We ran r²SCAN+rVV10 on RbF(100) deposited on Ta3N5(001) and found that its work of separation per unit area is 0.978 J/m², its shortest film–substrate distance is 2.07 Å and its interface dipole potential is -2.13 eV.
We ran r²SCAN+rVV10 with HSE06 band edges on Fm-3m LiF(100) on R-3m RbTmS2(0001) (remark: 4f levels left out) and found that its valence-band offset (LiF minus RbTmS2) is -7.21 eV and its conduction-band offset (LiF minus RbTmS2) is 1.46 eV.
When SrPtIn2 (space group Cmcm, no. 63) is calculated with r2SCAN, the formation energy is -0.8 eV atom⁻¹.
When a ZrN(100) contact to single-layer HfSe2 is calculated with r²SCAN+rVV10 with HSE06 band edges (remark: this method failed a lab check: a barrier's change between two contacts, against spectra), the n-type Schottky barrier height is 0.135 eV and the p-type Schottky barrier height is 1.00 eV.
We ran r²SCAN+rVV10 on TaC(100) deposited on hexagonal La(0001) and found that its work of separation per unit area is 2.57 J/m², its shortest film–substrate distance is 2.59 Å and its work function difference (TaC minus La) is 0.322 eV.
When the tetragonal HfO2(001)/SrBi2Ta2O9(100) interface is calculated with r²SCAN+rVV10 with HSE06 band edges, the valence-band offset (HfO2 minus SrBi2Ta2O9) is -0.503 eV and the conduction-band offset (HfO2 minus SrBi2Ta2O9) is 2.07 eV.
When cubic TaN(100) deposited on Sc2Si2O7(010) is calculated with r²SCAN+rVV10 (remark: this method failed a lab check: work of separation), the work of separation per unit area is 2.07 J/m².
When TmNi2RuBe2 (space group Cmmm, no. 65) is calculated with LDA, the G-modulus is 87 GPa and the elastic modulus (E) is 223 GPa.
When monolayer PtSe2 on Ir(111) is calculated with r²SCAN+rVV10, the unrelaxed work of adhesion is 1.65 J/m², the interface distance d is 2.32 Å, the work function Φ of the contact is 5.63 eV and the vacuum level change (sheet-covered minus bare surface) is -0.538 eV.
We ran r²SCAN+rVV10 with HSE06 band edges on Fm-3m VN(100) on Fm-3m MgO(100) (remark: this method failed a lab check: a barrier's change between two metals on one substrate) and found that its n-type Schottky barrier height is 2.48 eV and its p-type Schottky barrier height is 4.22 eV.
When the ZnPtF6(01-12)/WS2(0001) interface is calculated with r²SCAN+rVV10 with HSE06 band edges, the valence-band offset (ZnPtF6 minus WS2) is -3.56 eV and the conduction-band offset (ZnPtF6 minus WS2) is -0.801 eV.
When P63mc BeO(10-10) on I4/mcm Ba3TiS5(001) is calculated with r²SCAN+rVV10 with HSE06 band edges, the valence-band offset (BeO minus Ba3TiS5) is -4.04 eV and the conduction-band offset (BeO minus Ba3TiS5) is 3.35 eV.
We ran r²SCAN+rVV10 on Fd-3m Ti2C(111) on P63mc AlN(0001)A and found that its shortest film–substrate distance is 1.93 Å and its interface dipole potential is -0.581 eV.
We ran r²SCAN+rVV10 on Ti(0001) deposited on trigonal La2O3(0001) (remark: this method failed a lab check: work of separation) and found that its work of separation per unit area is 2.12 J/m².
We ran r2SCAN on an a-AlNbO4 gate dielectric on GaN (remark: a learned potential made the glass) and found that its density of the dielectric is 3.38 g/cm³ and its insulator's high-frequency relative permittivity ε∞ is 3.22.
When amorphous Al0.9Y0.1O1.09N0.27 on 4H-SiC is calculated with dielectric-dependent PBE0 (remark: a learned potential made the glass), the calculated insulator bandgap Eg is 5.86 eV.
We ran r²SCAN+rVV10 with HSE06 band edges on the PbI2(0001) [4H polytype]/rhombohedral Al2O3(01-12) interface, coincidence cell 2 and found that its valence-band offset (PbI2 minus Al2O3) is 1.65 eV and its conduction-band offset (PbI2 minus Al2O3) is -4.34 eV.
We ran r²SCAN+rVV10 on NaMgF3(001) deposited on La2Si2O7(011) and found that its work of separation per unit area is 0.877 J/m², its shortest film–substrate distance is 2.05 Å and its interface dipole potential is 2.52 eV.
We ran r²SCAN+rVV10 with HSE06 band edges on PtAl(100) on top of AlGaN2(010) [wurtzite (10-10)] (remark: this method failed a lab check: a barrier's change between two metals on one substrate) and found that its n-type Schottky barrier height is 2.08 eV and its p-type Schottky barrier height is 2.31 eV.
We ran r²SCAN+rVV10 with HSE06 band edges on the AlN(11-20)/CuCl(110) interface and found that its valence-band offset (AlN minus CuCl) is -2.16 eV and its conduction-band offset (AlN minus CuCl) is 1.12 eV.
We ran HSE06 + spin-orbit coupling on In0.875Ga0.125As/Al0.8125Ga0.1875As0.4375Sb0.5625 on In0.625Al0.375As(001) and found that its conduction-band offset (Al0.8125Ga0.1875As0.4375Sb0.5625 minus In0.875Ga0.125As) is 1.17 eV, its valence-band offset (In0.875Ga0.125As minus Al0.8125Ga0.1875As0.4375Sb0.5625) is -0.0160 eV, its calculated band gap Eg of In0.875Ga0.125As is 0.362 eV and its calculated band gap Eg of Al0.8125Ga0.1875As0.4375Sb0.5625 is 1.51 eV.
We ran PBEsol on Y3CoNi2Al3 (space group P-62m, no. 189) and found that its formation energy is -0.6 eV atom⁻¹.
When an In0.4375Ga0.5625As/Al0.375Ga0.625As0.625Sb0.375 heterostructure on a (001) GaAs substrate is calculated with HSE06 + spin-orbit coupling, the conduction-band offset (Al0.375Ga0.625As0.625Sb0.375 minus In0.4375Ga0.5625As) is 0.654 eV, the valence-band offset (In0.4375Ga0.5625As minus Al0.375Ga0.625As0.625Sb0.375) is -0.179 eV, the calculated band gap Eg of In0.4375Ga0.5625As is 0.784 eV and the calculated band gap Eg of Al0.375Ga0.625As0.625Sb0.375 is 1.26 eV.
When FeCo(110) on top of perovskite CaSnO3(001) is calculated with r²SCAN+rVV10 with HSE06 band edges (remark: this method failed a lab check: a barrier's change between two metals on one substrate), the n-type Schottky barrier height is 0.380 eV and the p-type Schottky barrier height is 3.83 eV.
We ran r²SCAN+rVV10 on ZrTe in bilayer form and found that its normal stiffness Kn is 66.2 GPa/nm, its interlayer sliding stiffness is 39.4 GPa/nm and its vdW gap between facing atomic planes is 2.89 Å.
In the lab, Al on Ge shows a Schottky barrier for electrons of 0.48 eV (single crystal, cleaved surface) and a Schottky barrier for holes of 0.18 eV. When Al deposited on Ge(001) is calculated with r²SCAN with HSE06 band edges, the n-type Schottky barrier height is 0.609 eV and the p-type Schottky barrier height is 0.0437 eV.
When the NaCl(110)/LaOS(201) interface is calculated with r²SCAN+rVV10 with HSE06 band edges, the valence-band offset (NaCl minus LaOS) is -3.08 eV and the conduction-band offset (NaCl minus LaOS) is 1.09 eV.
We ran r²SCAN+rVV10 with HSE06 band edges on NiAl(110) on BaO(001) (rock salt structure) and found that its n-type Schottky barrier height is 0.380 eV.
When CdIn3GeN5 (space group C2221, no. 20) is calculated with r2SCAN, the magnetic moment per atom is 0.0 Bohr magnetons per atom.
When R-3m Y2C(10-14) on Pm-3n V3Ge(100) is calculated with r²SCAN+rVV10, the work of separation per unit area is 2.61 J/m², the shortest film–substrate distance is 1.89 Å and the work function difference (Y2C minus V3Ge) is -0.862 eV.
We ran r2SCAN on Ta3P(100) surface (space group I-4, no. 82) and found that its E_vac − EF is 3.8 eV.
We ran r²SCAN+rVV10 on I4mm Pb2ZrTiO6(100) [perovskite (110)] on F-43m LiZnN(110) and found that its work of separation per unit area is 2.08 J/m², its shortest film–substrate distance is 1.84 Å and its interface dipole potential is 0.533 eV.